Calculated properties

Formula & Method & Remark & Result \\
\hline
AlGaAs2 (001) contacted by Mo3Si & r2SCAN with HSE06 band edges & this method failed a lab check: a barrier's change between two contacts on one III–V crystal; this method failed a lab check: a barrier's change between two nitrides or other such compounds on Si or Ge & n-type barrier height 0.85 eV; p-type barrier height 0.89 eV \\
crystalline RuTa gate electrode on a-HfO2, with 2 interfacial O atoms per nm² & r2SCAN & a learned potential made the glass & vacuum work function of the separated metal slab 4.678 eV; unrelaxed work of separation 3.275 J m⁻² \\